Computed values

| formula | system | method | remark | result |
|---|---|---|---|---|
| a C dangling bond (backed by three Si) with added F near the interface of SiO2 on the polar faces of 4H-SiC | 0.9 Å into the 4H-SiC from interface 2, the C face, (000-1), of 4H-SiC against SiO2 | r2SCAN | one site in one model; the site was built around H, so may be tight; a lower structure may be missing; not checked against measurements | passivation reaction energy (negative if exothermic) exchanging atoms with F2 molecules (Fermi level at mid-gap of 4H-SiC) -2.56 eV; passivation reaction energy (negative if exothermic) from HF, releasing 1/2 H2 (Fermi level at mid-gap of 4H-SiC) 0.26 eV |
| F-decorated O vacancy near the interface of amorphous HfO₂ on amorphous InGa₃Zn₂O₈ | d_int = 0.1 Å (in a-HfO₂, from interface #2) | r2SCAN | one site in one model; the defect moves or rebonds away from this site; a lower structure may be missing; not checked against measurements | passivation reaction energy (negative if exothermic) exchanging atoms with F2 molecules (Fermi level at mid-gap of amorphous InGa3Zn2O8) -2.59 eV; passivation reaction energy (negative if exothermic) from HF, releasing 1/2 H2 (Fermi level at mid-gap of amorphous InGa3Zn2O8) 0.23 eV |
| O-deficient site (V_O) with 2 F added, close to the a-Al₂O₃/a-InGaZnO₄ interface | d_int = 1.4 Å (in a-Al₂O₃, from interface #2) | r2SCAN | one site in one model; a nearby site is lower; a lower state of another sort isn't counted; a lower structure may be missing; not checked against measurements | passivation reaction energy (negative if exothermic) exchanging atoms with F2 molecules (Fermi level at mid-gap of amorphous InGaZnO4) -6.51 eV; passivation reaction energy (negative if exothermic) from 2 HF, releasing H2 (Fermi level at mid-gap of amorphous InGaZnO4) -0.88 eV |
| an O vacancy with added F near the interface of HfO2/SiO2 on Si0.75Ge0.25(001) strained to Si | 0.1 Å into the amorphous SiO2 from interface 1, the upper (001) face of Si0.75Ge0.25 against SiO2 | r2SCAN | one site in one model; not checked against measurements | passivation reaction energy (negative if exothermic) exchanging atoms with F2 molecules (Fermi level at mid-gap of Si0.75Ge0.25) -3.33 eV; passivation reaction energy (negative if exothermic) from HF, releasing 1/2 H2 (Fermi level at mid-gap of Si0.75Ge0.25) -0.51 eV |
| F-decorated O vacancy near the interface of amorphous SiO₂ on amorphous InGaZnO₄ | d_int = 6.3 Å (in a-InGaZnO₄, from interface #2) | HSE06 | one site in one model; an unsure charge correction; a lower structure may be missing; not checked against measurements | passivation reaction energy (negative if exothermic) exchanging atoms with F2 molecules (Fermi level at mid-gap of amorphous InGaZnO4) -2.78 eV; passivation reaction energy (negative if exothermic) from HF, releasing 1/2 H2 (Fermi level at mid-gap of amorphous InGaZnO4) 0.13 eV |
| SiO₂ on fully strained Si₀.₇₅Ge₀.₂₅(110) (a∥ = a_Si) | Si dangling bond (backed by three Si, a centre of the Pb family) with added F near the interface, Si₀.₇₅Ge₀.₂₅ side of interface 1, d = 1.0 Å | HSE06 | one site in one model; the site was built around H, so may be tight; a lower structure may be missing; not checked against measurements | passivation reaction energy (negative if exothermic) exchanging atoms with F2 molecules (Fermi level at mid-gap of Si0.75Ge0.25) -4.84 eV; passivation reaction energy (negative if exothermic) from HF, releasing 1/2 H2 (Fermi level at mid-gap of Si0.75Ge0.25) -1.93 eV |
| F-decorated O vacancy near the interface of amorphous HfO₂ on amorphous In₃GaZn₂O₈ | d_int = 0.5 Å (in a-In₃GaZn₂O₈, from interface #2) | HSE06 | one site in one model; the defect moves or rebonds away from this site; a lower structure may be missing; not checked against measurements | passivation reaction energy (negative if exothermic) exchanging atoms with F2 molecules (Fermi level at mid-gap of amorphous In3GaZn2O8) -2.47 eV; passivation reaction energy (negative if exothermic) from HF, releasing 1/2 H2 (Fermi level at mid-gap of amorphous In3GaZn2O8) 0.44 eV |
| SiO₂ on a Si(001) substrate | Si dangling bond (backed by three Si, a model of the Pb1 centre) with added F near the interface, 0.7 Å from interface 2 on the Si side | HISS | one site in one model; the site was built around H, so may be tight; a lower structure may be missing; not checked against measurements | passivation reaction energy (negative if exothermic) exchanging atoms with F2 molecules (Fermi level at mid-gap of Si) -5.09 eV; passivation reaction energy (negative if exothermic) from HF, releasing 1/2 H2 (Fermi level at mid-gap of Si) -2.05 eV |
| triply Si-backbonded Si dangling-bond defect with additional F close to where HfO₂ meets the (001) face of silicon | interface 2 (lower Si(001) face in contact with HfO₂), 0.7 Å into the Si | HISS | one site in one model; the site was built around H, so may be tight; a lower structure may be missing; the passivant also bonds to other atoms; not checked against measurements | passivation reaction energy (negative if exothermic) exchanging atoms with F2 molecules (Fermi level at mid-gap of Si) -5.16 eV; passivation reaction energy (negative if exothermic) from HF, releasing 1/2 H2 (Fermi level at mid-gap of Si) -2.12 eV |
| F-decorated O vacancy near the interface of amorphous HfO₂ on amorphous InGaZn₄O₇ | d_int = 6.7 Å (in a-InGaZn₄O₇, from interface #1) | r2SCAN | one site in one model; a lower structure may be missing; not checked against measurements | passivation reaction energy (negative if exothermic) exchanging atoms with F2 molecules (Fermi level at mid-gap of amorphous InGaZn4O7) -2.87 eV; passivation reaction energy (negative if exothermic) from HF, releasing 1/2 H2 (Fermi level at mid-gap of amorphous InGaZn4O7) -0.05 eV |
| Si₄O₅N₂ on a Si(001) substrate | Si dangling bond (backed by three Si, a model of the Pb1 centre) with added F near the interface, 1.1 Å from interface 2 on the Si side | r2SCAN | one site in one model; the site was built around H, so may be tight; a lower structure may be missing; not checked against measurements | passivation reaction energy (negative if exothermic) exchanging atoms with F2 molecules (Fermi level at mid-gap of Si) -4.63 eV; passivation reaction energy (negative if exothermic) from HF, releasing 1/2 H2 (Fermi level at mid-gap of Si) -1.81 eV |
| a Ga dangling bond (backed by three N) with added F near the interface of SiO2 on the polar faces of GaN | 0.7 Å into the GaN from interface 1, the Ga face, (0001), of GaN against SiO2 | HISS | one site in one model; the site was built around H, so may be tight; a lower structure may be missing; not checked against measurements | passivation reaction energy (negative if exothermic) exchanging atoms with F2 molecules (Fermi level at mid-gap of GaN) -3.29 eV; passivation reaction energy (negative if exothermic) from HF, releasing 1/2 H2 (Fermi level at mid-gap of GaN) -0.25 eV |
| O vacancy decorated with 2 F atoms close to the a-Al₂O₃/bixbyite-In₂O₃(001) interface | d_int = 5.2 Å (in a-Al₂O₃, from interface #1) | HSE06 | one site in one model; a nearby site is lower; a lower state of another sort isn't counted; a lower structure may be missing; not checked against measurements | passivation reaction energy (negative if exothermic) exchanging atoms with F2 molecules (Fermi level at mid-gap of bixbyite In2O3) -6.30 eV; passivation reaction energy (negative if exothermic) from 2 HF, releasing H2 (Fermi level at mid-gap of bixbyite In2O3) -0.49 eV |